Computed values

Compound & Case & Method & Remark & Bulk energy change from the unstrained monoclinic (P21/c) phase to the parent crystal at the slab's strain [meV per cation] \\
\hline
a free-standing (110) film of 6 cation layers cut from tetragonal (P42/nmc) HfO2 & indexed on a 3.6 × 3.6 × 5.2 Å cell, at +1.5% biaxial strain, bare, held to its symmetry & PBEsol on r2SCAN+rVV10 geometries & not checked against measurements & 155.1 \\
Pca2_1 ZrO$_{2}$ (011) slab in vacuum (8 cation layers) & polar c axis, +1.5% in-plane biaxial strain, unpassivated, face labels refer to the polarization before relaxation & r2SCAN+rVV10 & not checked against measurements & 51.0 \\
a free-standing (011) film of 8 cation layers cut from polar orthorhombic (Pca21) Hf0.5Zr0.5O2 & polar axis c, Hf and Zr in alternate planes, at +1.5% biaxial strain, bare, faces named by its polarization as cut & PBEsol on r2SCAN+rVV10 geometries & not checked against measurements & 74.2 \\